DFT results

## InGaO3 in Cm
r2SCAN meta-GGA results
directionally averaged hole effective mass (harmonic mean): 1.771 m_e

## ordered In0.25Ga0.75Se in P1
PBE+D3(BJ) results
directionally averaged hole effective mass (harmonic mean): 0.254 m_e

## ordered In0.5Ga0.5S0.5Se0.5 in P3m1
PBE+D3 results
directionally averaged hole effective mass (harmonic mean): 0.247 m_e

## ordered Ga0.25Sc0.5Al0.25N in Pm
optB88-vdW results
directionally averaged hole effective mass (harmonic mean): 1.684 m_e

## Li9Bi2Sb in Immm
DFT (PBEsol) results
directionally averaged hole effective mass (harmonic mean): 0.232 m_e
VRH shear modulus G: 24.69 GPa
aggregate Young's modulus Y (VRH): 58.61 GPa
highest zone-center phonon frequency of the computed cell: 388.4 cm^-1
mixing energy relative to Li3Sb and Li3Bi in the Fm-3m structure: 1.159 meV atom⁻¹
VRH Poisson's ratio: 0.187

## CdHgZnTe3 in Imm2
DFT (PBEsol) results
remark: doubtful: the gap is so narrow that the bands may be inverted
directionally averaged hole effective mass (harmonic mean): 0.057 m_e

## GaB3N3As in Cm, two-dimensional (2D) nanosheet, 1 layer
PBE+D3(BJ) results
directionally averaged hole effective mass (harmonic mean): 0.256 m_e

## ordered Al0.5Sc0.25Ga0.25N in Cm
DFT (PBEsol) results
directionally averaged hole effective mass (harmonic mean): 0.682 m_e
VRH shear modulus G: 154.0 GPa
aggregate Young's modulus Y (VRH): 378.7 GPa
highest zone-center phonon frequency of the computed cell: 708.6 cm^-1
VRH Poisson's ratio: 0.230
polycrystalline longitudinal sound velocity: 9.371 km/s

## Hf2ZrS4Te2 in C2/m, two-dimensional (2D) nanosheet, 2 layers
PBE+D3(BJ) results
remark: doubtful: the gap is so narrow that the bands may be inverted
directionally averaged hole effective mass (harmonic mean): 0.216 m_e

## ordered Cd0.25Zn0.75Se0.5Te0.5 in Cmm2
DFT (PBEsol) results
directionally averaged hole effective mass (harmonic mean): 0.157 m_e

## Pb2TiSnO6 in Fm-3m
PBE+U results
remark: doubtful
directionally averaged hole effective mass (harmonic mean): 1.534 m_e

## CdI2-type HfS2, two-dimensional (2D) nanosheet, 2 layers
DFT-LDA results
directionally averaged hole effective mass (harmonic mean): 0.248 m_e